{"compound": "W5Ta", "space_group": "P4/mmm", "system": "+2% biaxial strain in the (001) plane", "method": "EAM (force field)", "volume [Å³ per atom]": 16.5}